DFT results

compound & space group & functional & result \\
\hline
BaCaCl₆Na₂ & R3, no. 146 & r²SCAN+rVV10 & V_zz(Ba) 6.07 ×10²¹ V/m²; EFG asymmetry (Ba) 0.00; magnitude of the Ba quadrupole coupling constant 34.7 MHz; highest ν_NQR(Ba) 17.3 MHz; V_zz(Ca) 0.30 ×10²¹ V/m²; EFG asymmetry (Ca) 0.00 \\
La3Sc4Ga4 & Immm & DFT (r2SCAN) & V_zz(Sc) -1.96 ×10²¹ V/m²; EFG asymmetry (Sc) 0.01; magnitude of the Sc quadrupole coupling constant 10.4 MHz; highest ν_NQR(Sc) 2.23 MHz \\
C₃MnSc₃ & Cmcm, no. 63 & DFT (r2SCAN) & V_zz(Mn) -6.06 ×10²¹ V/m²; EFG asymmetry (Mn) 0.44; magnitude of the Mn quadrupole coupling constant 48.3 MHz; highest ν_NQR(Mn) 14.0 MHz \\
ordered Zr₀.₇₅Ti₀.₂₅Bi & Pmmn, no. 59 & r²SCAN+rVV10 & V_zz(Ti) 0.55 ×10²¹ V/m²; EFG asymmetry (Ti) 0.25; magnitude of the Ti quadrupole coupling constant 3.27 MHz; highest ν_NQR(Ti) 0.696 MHz \\
CrIn₃Ni₁₂ & P4/mmm, no. 123 & DFT (r2SCAN) & V_zz(Cr) 0.22 ×10²¹ V/m²; EFG asymmetry (Cr) 0.00; magnitude of the Cr quadrupole coupling constant 0.783 MHz; highest ν_NQR(Cr) 0.391 MHz \\
HgS & P4₂/mnm, no. 136 & r²SCAN+rVV10 & V_zz(S) -3.89 ×10²¹ V/m²; EFG asymmetry (S) 0.81; magnitude of the S quadrupole coupling constant 6.53 MHz; highest ν_NQR(S) 3.61 MHz \\
MoTa₄V & P4/mmm, no. 123 & DFT (r2SCAN) & V_zz(V) 1.49 ×10²¹ V/m²; EFG asymmetry (V) 0.00; magnitude of the V quadrupole coupling constant 1.88 MHz; highest ν_NQR(V) 0.403 MHz \\
Br₂H₂HgSe & Cmc2₁, no. 36 & r²SCAN+rVV10 & V_zz(H) 1.37 ×10²¹ V/m²; EFG asymmetry (H) 0.05; magnitude of the H quadrupole coupling constant 0.095 MHz; highest ν_NQR(H) 0.072 MHz; V_zz(Se) -21.2 ×10²¹ V/m²; EFG asymmetry (Se) 0.95 \\